Simulation summary

We ran GGA-PBEsol on oxygen-deficient Nd-doped rutile TiO2 (2 Ti-site Nd and 1 O vacancy in 8 f.u.) (space group P1, lowest-energy configuration sampled, fully relaxed at zero pressure, a ≤ b in the parent rutile frame) (remark: not checked against measurements; the rutile cell is partly reconstructed; undoped rutile TiO2 comes out much too soft; includes local shifts around the defects) and found that its mean Ti polar displacement along the a axis is 0.032 angstrom, its avg. Ti polar shift ∥ b is 0.044 angstrom, its average polar shift of Ti in the c direction is 0.020 angstrom and its formal-charge ionic polarization is 6.1 μC/cm2.
When In-substituted perovskite SrTiO3 (1 In_Ti + 1 H_i per 4 f.u.) (lowest-energy configuration found, zero stress, space group P1, pseudocubic axes with a ≤ b ≤ c) is calculated with r2SCAN+rVV10 (remark: not checked against measurements; omits the quantum motion that keeps real SrTiO3 non-polar; includes local shifts around the defects), the mean Ti polar displacement along the a axis is 0.008 angstrom, the avg. Ti polar shift ∥ b is 0.040 angstrom and the average polar shift of Ti in the c direction is 0.114 angstrom.
We ran DFT-LDA on anatase TiO2 with 1 Sc for Ti and 1 F for O in 8 formula units (lowest arrangement found, stress-free, space group Cmm2, the ideal anatase cell's axes a ≤ b) (remark: not checked against measurements; includes local shifts around the defects) and found that its mean Ti polar displacement along the a axis is 0.000 angstrom, its avg. Ti polar shift ∥ b is 0.000 angstrom, its average polar shift of Ti in the c direction is 0.030 angstrom and its formal-charge ionic polarization is 3.9 μC/cm2.
We ran DFT-LDA on perovskite (CaTiO3)_8 containing 1 substitutional Zr at Ti positions (stress-free, space group P1, pseudocubic axes a ≤ b ≤ c) (remark: not checked against measurements; includes local shifts around the defects) and found that its mean Ti polar displacement along the a axis is 0.001 angstrom, its avg. Ti polar shift ∥ b is 0.022 angstrom and its average polar shift of Ti in the c direction is 0.031 angstrom.
When perovskite BaTiO3 ((001) film at +3% biaxial strain, space group Amm2, pseudocubic axes a ≤ b) is calculated with r2SCAN+rVV10 (remark: not checked against measurements), the mean Ti polar displacement along the a axis is 0.182 angstrom, the avg. Ti polar shift ∥ b is 0.182 angstrom and the average polar shift of Ti in the c direction is 0.000 angstrom.
We ran GGA-PBEsol on a (100) superlattice of rutile TiO2 and GeO2 (2 and 2 cation planes in turn, stress-free, space group Pmn21, the ideal rutile cell's axes) (remark: not checked against measurements; undoped rutile TiO2 comes out much too soft) and found that its mean Ti polar displacement along the a axis is 0.000 angstrom, its avg. Ti polar shift ∥ b is 0.035 angstrom, its average polar shift of Ti in the c direction is 0.000 angstrom and its formal-charge ionic polarization is 6.2 μC/cm2.
We ran GGA-PBEsol on anatase TiO2 with 1 Ga for Ti and 1 P for Ti in 8 formula units (lowest arrangement found, stress-free, space group P1, the ideal anatase cell's axes a ≤ b) (remark: not checked against measurements; includes local shifts around the defects) and found that its mean Ti polar displacement along the a axis is 0.017 angstrom, its avg. Ti polar shift ∥ b is 0.020 angstrom and its average polar shift of Ti in the c direction is 0.018 angstrom.
We ran GGA-PBEsol on N-substituted rutile TiO2 with interstitial hydrogen (16-f.u. supercell, 1 N_O, 1 H_i) (most stable of the configurations tested, unstressed, monoclinic Cm, axes as in ideal rutile with a ≤ b) (remark: not checked against measurements; the rutile cell can't hold a distortion that may lower it; undoped rutile TiO2 comes out much too soft; includes local shifts around the defects) and found that its mean Ti polar displacement along the a axis is 0.047 angstrom, its avg. Ti polar shift ∥ b is 0.027 angstrom and its average polar shift of Ti in the c direction is 0.000 angstrom.
When RP-phase Ba2TiO4 ((001) film at 0% biaxial strain, space group Fmm2, the ideal Ruddlesden-Popper cell's axes a ≤ b) is calculated with GGA-PBEsol (remark: not checked against measurements; functionals disagree on whether it's polar), the mean Ti polar displacement along the a axis is 0.053 angstrom, the avg. Ti polar shift ∥ b is 0.053 angstrom and the average polar shift of Ti in the c direction is 0.000 angstrom.
We ran GGA-PBEsol on (La, Cl) co-doped anatase TiO2 (1 La_Ti + 1 Cl_O in 8 f.u.) (minimum-energy configuration among those tried, stress σ = 0, SG Cm, ideal anatase axes a ≤ b) (remark: not checked against measurements; the anatase cell is partly reconstructed; its symmetry isn't settled; includes local shifts around the defects) and found that its mean Ti polar displacement along the a axis is 0.000 angstrom, its avg. Ti polar shift ∥ b is 0.129 angstrom, its average polar shift of Ti in the c direction is 0.076 angstrom and its formal-charge ionic polarization is 24.0 μC/cm2.
When perovskite SrTiO3 with 6 Sr replaced by La and 6 Ti by Al in a supercell of 8 formula units (one quasi-random cell, stress-free, space group Ama2, pseudocubic axes a ≤ b ≤ c) is calculated with DFT-LDA (remark: not checked against measurements; omits the quantum motion that keeps real SrTiO3 non-polar; includes local shifts around the defects), the mean Ti polar displacement along the a axis is 0.000 angstrom, the avg. Ti polar shift ∥ b is 0.029 angstrom, the average polar shift of Ti in the c direction is 0.029 angstrom and the formal-charge ionic polarization is 0.4 μC/cm2.
When anatase TiO2 with 3 Sc for Ti and 1 interstitial Sc in 16 formula units (lowest arrangement found, stress-free, space group P1, the ideal anatase cell's axes a ≤ b) is calculated with GGA-PBEsol (remark: not checked against measurements; includes local shifts around the defects), the mean Ti polar displacement along the a axis is 0.010 angstrom, the avg. Ti polar shift ∥ b is 0.017 angstrom and the average polar shift of Ti in the c direction is 0.004 angstrom.
When TiO2 in the rutile structure ((110) film strained 50% of the way to the lattice of RuO2, space group Cmm2, the ideal rutile cell's axes a ≤ b) is calculated with r2SCAN+rVV10 (remark: not checked against measurements; functionals disagree on how polar it is; undoped rutile TiO2 comes out much too soft), the mean Ti polar displacement along the a axis is 0.000 angstrom, the avg. Ti polar shift ∥ b is 0.000 angstrom and the average polar shift of Ti in the c direction is 0.062 angstrom.
When TiO2 in the rutile structure ((110) film at +0.5% biaxial strain, space group Ima2, the ideal rutile cell's axes a ≤ b) is calculated with GGA-PBEsol (remark: not checked against measurements; undoped rutile TiO2 comes out much too soft), the mean Ti polar displacement along the a axis is 0.000 angstrom, the avg. Ti polar shift ∥ b is 0.000 angstrom, the average polar shift of Ti in the c direction is 0.000 angstrom and the formal-charge ionic polarization is 0.0 μC/cm2.
When perovskite (SrTiO3)_4 containing 1 substitutional Cd at Sr positions (stress-free, space group Amm2, pseudocubic axes a ≤ b ≤ c) is calculated with DFT-LDA (remark: not checked against measurements; functionals disagree on how polar it is; omits the quantum motion that keeps real SrTiO3 non-polar; includes local shifts around the defects), the mean Ti polar displacement along the a axis is 0.000 angstrom, the avg. Ti polar shift ∥ b is 0.031 angstrom and the average polar shift of Ti in the c direction is 0.000 angstrom.
When oxygen-deficient Al-doped rutile TiO2 (2 Ti-site Al and 1 O vacancy in 16 f.u.) (lowest arrangement found, (101) film strained 50% of the way to the lattice of IrO2, space group Cm, the ideal rutile cell's axes) is calculated with r2SCAN+rVV10 (remark: not checked against measurements; the rutile cell can't hold a distortion that may lower it; functionals give different space groups; for one orientation of the dopants; undoped rutile TiO2 comes out much too soft; includes local shifts around the defects), the mean Ti polar displacement along the a axis is 0.034 angstrom, the avg. Ti polar shift ∥ b is 0.033 angstrom and the average polar shift of Ti in the c direction is 0.000 angstrom.